Simulation summary

Q: What does DFT (PBE) give for NiO₃Sr (space group P6₃mc)?
A: The formation energy is -1.67 eV/atom.